Simulation summary

SiH2I2 adsorbed on Si-terminated CoSi2(111) precovered with 2.7 Me-amd per nm² (1.49 nm² cell, Me-amd: N,N'-dimethylacetamidinate) was studied in optB88-vdW//rev-vdW-DF2 (remark: the same calculation in rev-vdW-DF2 missed its lab check on clean surfaces; the layer has a lower arrangement that the search missed), where its energy of adsorption (negative = exothermic) equals -0.88 eV. Ti(C6H6)2 adsorbed on Si-terminated C54-TiSi2(111) precovered with 7.7 CH3 per nm² (1.82 nm² cell) was studied in rev-vdW-DF2 (remark: this method missed its lab check on clean surfaces; the surface itself rearranges), where its energy of adsorption (negative = exothermic) equals -0.53 eV. MoO2(acac)2 on Mo(321) with 16.2 B/nm² preadsorbed (1.67 nm² cell, acac: acetylacetonate) was studied in rev-vdW-DF2 (remark: this method missed its lab check on clean surfaces), where its energy of adsorption (negative = exothermic) equals -4.17 eV. Within optB88-vdW//rev-vdW-DF2, (CH3)3CNH2 on the methylcyclopentadienyl-modified Rh(111) slab (initial MeCp surface density 1.9 per nm²) (surface cell area 1.57 nm²) (remark: the same calculation in rev-vdW-DF2 missed its lab check on clean surfaces) is found to have an energy of adsorption (negative = exothermic) of -1.39 eV. IrCl3 adsorbed on Ir(111) already carrying 21.3 B adatoms per square nanometre (surface cell area 1.03 nm²) was studied in optB88-vdW//rev-vdW-DF2 (remark: the same calculation in rev-vdW-DF2 missed its lab check on clean surfaces; the surface itself rearranges; it may split as it lands; the search may have missed a lower arrangement of the layer), where its energy of adsorption (negative = exothermic) equals -5.39 eV. Within r2SCAN+rVV10, CH4 adsorbed on bare Ru(10-10) (coverage 1.09 per nm², intact) (remark: this method missed its lab check) is found to have an adsorption energy, defined as E(adsorbate/surface) − E(surface) − E(free adsorbate) of -0.36 eV. adsorbed Al(CH3)2Cl on NiAl(110) (mixed Al/Ni termination, Cl precoverage 7.5 nm⁻²) (surface cell area 0.94 nm²) was studied in optB88-vdW//rev-vdW-DF2 (remark: the same calculation in rev-vdW-DF2 missed its lab check on clean surfaces; the layer rearranges into a higher form than its reference, and a lower one may exist; an adsorbed state may be short-lived), where its energy of adsorption (negative = exothermic) equals -0.32 eV and its change in adsorption energy relative to the clean surface (positive = weaker binding) equals 0.89 eV. HNMe2 adsorbed on GaN(10-10), with one F on each top Ga and one H on each top N (1.01 intact molecules per nm²) was studied in r2SCAN+rVV10 (remark: not checked against measurements), where its adsorption energy, defined as E(adsorbate/surface) − E(surface) − E(free adsorbate) equals -0.96 eV. Within r2SCAN+rVV10, CF4 on the bare GaAs(110) surface (0.74 intact molecules per nm²) (remark: this method missed its lab check) is found to have an adsorption energy, defined as E(adsorbate/surface) − E(surface) − E(free adsorbate) of -0.23 eV. Within optB88-vdW//rev-vdW-DF2, SiCl3F adsorbed at the Si-terminated ZrSi2(021) surface, indexed with c < a < b (remark: the same calculation in rev-vdW-DF2 missed its lab check) is found to have an energy of adsorption (negative = exothermic) of -0.46 eV and a reaction energy of formation from gaseous HF, SiH4, HCl and H2 of -4.22 eV. Si3H8 on TaSi2(10-12) with Si termination and an Br precoverage of 7.9 per nm² (surface cell area 1.53 nm²) was studied in optB88-vdW//rev-vdW-DF2 (remark: the same calculation in rev-vdW-DF2 missed its lab check on clean surfaces; the surface itself rearranges; an adsorbed state may be short-lived; it may split as it lands; the layer has a lower arrangement that the search missed; may include a further rebuilding of the surface), where its energy of adsorption (negative = exothermic) equals -0.56 eV. CH3 adsorbed on Si-terminated PtSi(011) (axes b < a < c) precovered with 3.8 CH3 per nm² (surface cell area 1.58 nm²) was studied in r2SCAN+rVV10//rev-vdW-DF2 (remark: the same calculation in rev-vdW-DF2 missed its lab check on clean surfaces), where its energy of adsorption (negative = exothermic) equals -2.96 eV and its change in adsorption energy relative to the clean surface (positive = weaker binding) equals 0.12 eV.